Simulation summary

the gas-phase abstraction reaction of RhCl₃ with GeH₃ to give RhCl₂ and GeH₃Cl was studied in CCSD(T)//ωB97X-D3(BJ) (remark: the same calculation in ωB97M-V missed its lab check on activation energies; a ground state's spin is unsure; its basis overbinds saddles with such heavy atoms, so the barrier is probably too low), where its transition-state enthalpy at 298 K (relative to the separated reactants, doublet path, step 1 of 2) equals -221.2 kJ/mol.
A Pt atom (bonded to 4 C, and to 3 Ru of the surface) of intact adsorbed Pt(MeCp)Me3 on clean (0001) surface of ruthenium (coverage 0.99 × 10¹⁴ cm⁻²) was studied in r2SCAN ΔSCF on r2SCAN+rVV10 geometries (remark: not checked against measurements; partly dissociated, with a bond stretched by over 18%; at best metastable, as a reacted form is lower; less sure for a transition metal in a compound), where its core-level Pt 4f7/2 binding-energy shift (relative to Pt bonded to 8 C in gaseous Pt(MeCp)Me3, after adding the adsorbate-free surface's work function) equals -1.63 eV, its initial-state part of the Pt 4f7/2 shift (relative to Pt bonded to 8 C in gaseous Pt(MeCp)Me3, after adding the adsorbate-free surface's work function) equals 1.09 eV and its final-state (screening) part of the Pt 4f7/2 shift (relative to Pt bonded to 8 C in gaseous Pt(MeCp)Me3, after adding the adsorbate-free surface's work function) equals -2.72 eV.
Within r2SCAN+rVV10, the etch step (*Ge)GeBr3 + HBr(g) → *GeH + GeBr4(g) (HBr breaking the last Ge-Ge back bond; once the site has reacted with 2 Br2) on bromine-passivated Ge(100)-2×1 surface with one bromine atom on each dimer atom (computational cell spanning 1.28 nm² in the surface plane) (remark: not checked against measurements; includes the strain of a crowded layer; may include the relief of strain in an etched pit; other bonds change too) is found to have a reaction energy (from the separated reactants to the separated products) of -2.28 eV, a reaction energy (from the separated reactants to the adsorbed products, before desorption) of -2.61 eV and a desorption energy of the gaseous product of 0.33 eV.
An In atom (bonded to 5 O; to 6 O without the defect; 2.58 Å from the defect) at an O vacancy (charge 0; the missing O was bonded to 3 In and 1 Zn; nearest metals In at 1.7 Å, Zn at 1.9 Å, In at 2.5 Å, In at 2.6 Å and In at 3.2 Å) in a-In–Ga–Zn–O with cation ratio In:Ga:Zn = 2:1:3 was studied in LAK on r2SCAN geometries (remark: such values missed their lab check, which had only other elements; a learned potential made the glass; includes a lasting rearrangement of the glass), where its quadrupole coupling C_Q of ¹¹⁵In equals -170 MHz.
Within harmonic transition-state theory on r2SCAN+rVV10//rev-vdW-DF2, the reaction Ti(N(CH3)2)3(Cp)* → Ti(N(CH3)2)2(Cp)* + N(CH3)2* on Si/Ti-terminated C54-TiSi2(131) (axes a < b < c) (remark: the same calculation in rev-vdW-DF2 missed its lab check on barriers) is found to have a log10 of the backward rate constant in s⁻¹ (300 °C, per site at unit coverages) of -14.9 and a log10 of the reaction probability per collision from the gas (300 °C) of 0.0.
Within DFT-r2SCAN, a Ga atom (bonded to 4 O at 1.81 to 1.88 Å) (the higher in coupling of 2 such) in Ga-Zn-O in the amorphous phase (Ga:Zn at. ratio 2:1) (quenched sample no. 5, free of defects) (remark: such values missed their lab check; a learned potential made the glass; the sign means little, as η is near 1) is found to have a quadrupole coupling C_Q of ⁷¹Ga of 14.3 MHz and a field-gradient asymmetry η of 0.91.
N substituting for Te (N_Te) in ZnTe (in the q = -1 charge state) was studied in PBEsol (partly with r2SCAN force constants) + T-matrix (remark: not checked against measurements; the defect's scattering is probably a little low; a charged defect's resonance can depend on the cell's size), where its lowest resonant phonon-scattering frequency (sharp or broad, from the scattering phase shifts) equals 2.3 THz.
interstitial O near the interface of amorphous HfO2 on amorphous In2O3 (0.0 Å into the amorphous HfO2 from interface 1, bonded to 1 Hf + 2 O at charge +2, bonded to 2 Hf + 1 In at charge -2) was studied in DFT-HSE06 (remark: one site in one model; one charge is only metastable; not converged with the cell's size; this method missed its lab check), where its transition level above valence band of amorphous In2O3 (0/-1) equals 2.34 eV, its transition level below conduction band of amorphous In2O3 (0/-1) equals -0.30 eV, its transition level above valence band of amorphous HfO2 (0/-1) equals 2.64 eV and its transition level below conduction band of amorphous HfO2 (0/-1) equals 2.92 eV.
Within rev-vdW-DF2, an ordered monolayer of the phosphonic acid C4H11O3P (R-PO(OH)2 → RPO3H* + H*, R = butyl, H* on a surface anion) on bare (11̄02)-oriented α-Al₂O₃ substrate (surface density 2.74 molecules per nm², 2 in each cell) (remark: protons moved, so the layer isn't quite the equation's product) is found to have a number of gauche bonds in the tails of 0 per cell, a mean number of bonds to the surface of 2 per molecule and a mean bond length from the molecule's O to the surface's Al of 1.83 Å.
The reaction Si-O + H2S → Si-SH + H-O of one molecule with one Si-O bond in La₂Si₂O₇ in the amorphous state (representative scissile bond of 1.66 Å, attacked Si center 4-fold coordinated by O, departing O 2-fold by Si with a bond angle of 118°) was studied in r2SCAN+rVV10 (remark: not checked against measurements; a learned potential made the glass; other bonds change too; the search is unsure in glasses with a metal), where its energy of the molecule beside the bond before it reacts (relative to the free gas and the empty glass) equals 1.41 eV.
Within r2SCAN-D4/SMD//B3LYP-D4, Si–N bond cleavage in Si(OH)₃-NHSi(NH₂)₃ (silicon nitride cluster model) via acid hydrolysis with aqueous H₃O⁺ (plus 3 explicit H2O, etchant conc. 1 M, proceeding associatively) (remark: this method missed its lab check) is found to have a Gibbs energy of the product complex relative to the separated reactants (25 °C) of -58.9 kJ/mol.
Within r2SCAN+rVV10, a free-standing (010) film of 6 cation layers cut from monoclinic (P21/c) Hf0.5Zr0.5O2 (Hf and Zr in alternate planes, at +3% biaxial strain, bare) (remark: this method missed its lab check) is found to have a change from the bulk in the spacing between cation layers 1 and 2 (counted from the surface, mean of both faces) of -7.8 %, a change from the bulk in the spacing between cation layers 2 and 3 (counted from the surface, mean of both faces) of 2.5 % and a change from the bulk in the spacing between cation layers 3 and 4 (counted from the surface, mean of both faces) of -0.5 %.
A pair of substitutional chlorine (replacing rhodium) and interstitial oxygen atoms in Rh (Fm-3m, #225) (cell with 108 lattice sites, defect–defect distance 4.24 Å, 1 bridging host atom, O 4-fold coordinated to Rh) was studied in DFT-r2SCAN, where its shortest O-Rh distance equals 1.92 Å.
the reaction HI* → H* + I* on Ir(111) precovered with 1.9 hfac per nm² (1.61 nm² cell, hfac: hexafluoroacetylacetonate) was studied in optB88-vdW//rev-vdW-DF2 (remark: the same calculation in rev-vdW-DF2 missed its lab check on clean surfaces' barriers; any barrier to entering the layer is left out; the saddle is mainly another motion than the bond's breaking), where its energy of the transition state relative to the gas-phase reactant equals -0.77 eV.
Within DFT-HSE06, a pair made of Zn substituting for In and Ga substituting for In (Zn_In–Ga_In) in bixbyite In₂O₃ (Ia3̄) (charge 0, spin 1/2, on the In site with 6 O at a mean 2.18 Å and the In site with 6 O at a mean 2.19 Å, about C1 symmetry, nucleus: O with 1 Ga at 2.12 Å and 2 In at 2.21 to 2.31 Å, with the most spin) (remark: a lower, rearranged state exists) is found to have a principal ¹⁷O hyperfine value (smallest in size) of 76.0 MHz, a principal ¹⁷O hyperfine value (middle in size) of 76.7 MHz, a principal ¹⁷O hyperfine value (largest in size) of -299 MHz and a core-polarization part of the isotropic ¹⁷O hyperfine coupling of 109 MHz.
A C atom (bonded to 2 H, C and Zn; C-C 1.52 Å, C-Zn 2.07 Å) of intact adsorbed ZnEt2 on clean β-Si₃N₄(101̄0) surface (coverage 0.76 × 10¹⁴ cm⁻²) was studied in PBEsol ΔSCF on r2SCAN+rVV10 geometries (remark: its lab check passed, but had no case like this; at best metastable, as a reacted form is lower), where its core-level C 1s binding energy (from the vacuum level of the adsorbate-free surface, calibrated to one measured line) equals 289.48 eV.
Within DFT-r2SCAN, the 12 In atoms in amorphous In-Ga-Zn oxide (In:Ga:Zn = 1:4:1) (defect-free, quenched sample 7) (remark: such values missed their lab check, which had only other elements; a learned potential made the glass) is found to have a mean size of the quadrupole coupling C_Q of ¹¹⁵In (over all) of 182 MHz, a mean size of the quadrupole coupling C_Q of ¹¹⁵In (over the 6 bonded to 5 O) of 170 MHz and a mean size of the quadrupole coupling C_Q of ¹¹⁵In (over the 6 bonded to 6 O) of 194 MHz.
A C atom (bonded to 3 H and N; one of 2 alike) of intact adsorbed SiH3(NMe2) on hydroxyl-covered monoclinic HfO₂(1̄11) with OH densities of 2.3 nm⁻² (terminal) and 2.3 nm⁻² (bridging) (coverage 0.76 × 10¹⁴ cm⁻²) was studied in PBEsol ΔSCF on r2SCAN+rVV10 geometries (remark: its lab check passed, but had no case like this), where its core-level C 1s binding energy (from the vacuum level of the adsorbate-free surface, calibrated to one measured line) equals 289.85 eV.
Na substituting for Nb (Na_Nb) in NbSi₂ (P6₂22) was studied in DFT-r2SCAN (remark: not checked against measurements), where its solution energy (against bulk Na and bulk Nb) equals 4.26 eV.
An O atom (of a hydroxyl; neighbours Ga at 1.90 Å (which has 5 O), In at 2.08 Å (5 O); H at 0.966 Å; 0.97 Å from the defect) at interstitial H (charge +1; as a hydroxyl; nearest metals In at 2.5 Å, Ga at 2.5 Å, Ga at 2.7 Å, Ga at 3.1 Å and Ga at 3.1 Å) in In-Ga-O in the amorphous phase (In:Ga at. ratio 1:1) was studied in LAK on r2SCAN geometries (remark: such values missed their lab check; a learned potential made the glass; includes a lasting rearrangement of the glass; the sign means little, as η is near 1), where its quadrupole coupling C_Q of ¹⁷O equals -7.08 MHz and its field-gradient asymmetry η equals 0.77.
Within harmonic transition-state theory on rev-vdW-DF2, dissociation of adsorbed AlHF into AlF* and H* on Al-terminated Ni₂Al₃(101̄1) (remark: this method missed its lab check on barriers) is found to have a log10 of the forward rate constant in s⁻¹ (200 °C) of 9.0, a log10 of the forward rate constant in s⁻¹ (300 °C) of 9.7, a log10 of the forward rate constant in s⁻¹ (400 °C) of 10.2 and a log10 of the backward rate constant in s⁻¹ (300 °C, per site at unit coverages) of 7.9.
Ge atom migration along the coincidence-matched Rh(111)/TiN(111) heterointerface with Ti-terminated TiN (16:13 heterointerface supercell, azimuthal angle 13.9°, misfit strain of -0.4% and -0.4% accommodated in TiN) was studied in RPBE (remark: the same calculation in r2SCAN missed its lab check; an idealized interface; metastable, as the host can rebuild around the defect), where its energy of the pair of substitutional Ge and a vacancy on Rh sites above the most stable state of Ge there equals 1.20 eV.
Re substituting for Ga (Re_Ga) in beta-Ga₂O₃ (Ga site in a shell of 6 O, mean radius 2.00 Å, charge states +3 and +2 with net moments of 1 μB and 2 μB respectively) was studied in DFT-HSE06 (remark: the carrier changes its orbital on the way; the host also self-traps holes; such barriers missed their lab check, and real ones can be far lower), where its classical capture barrier from the configuration-coordinate curves (hole capture at charge +2) equals 0.00 eV and its Marcus capture barrier (hole capture at charge +2) equals 0.00 eV.
Within ωB97M-V//ωB97X-D3(BJ), the gas-phase protolysis Nb((CH3)3CN)(N(CH3)2)3 + H2O2 → Nb((CH3)3CN)(N(CH3)2)2(OOH) + HN(CH3)2 (remark: this method missed its lab check on activation energies; part of the path wasn't followed, so the barrier may be higher) is found to have an activation enthalpy at 298 K (from separated reactants, singlet path) of -38.1 kJ/mol.